Calculated properties

crystal  space group  case  functional  remark  result
ordered Mg₀.₁₂₅Cd₀.₈₇₅O  No. 156  Cu_Cd (site 2 of 3), 1 of 21 replaced  r2SCAN  -  substitution energy 1.8 eV
CoGeMnTi  No. 216  (110)-oriented surface, 8.1-Å-thick slab  PBEsol  -  surface energy 2.3 J/m²
Ba₅S₃SeTe  No. 8  -  PBEsol  -  volume 34 Å³ per atom
SnTe₈Ti₄  No. 166  Nᵢ[0], supercell size: 26 atoms, reference: pure elements  r2SCAN+D3(BJ)  doubtful: it includes the strain energy of another functional's geometry  formation energy -0.7 eV